{"formula": "Zn3SSe2", "sg": "P3m1, No. 156", "case": "Te_S (site 2 of 2), 1 in 8", "xc": "HSE06", "calculated widest gap near the Fermi level [eV]": 2.513, "calculated gap between filled and empty levels [eV]": 2.513}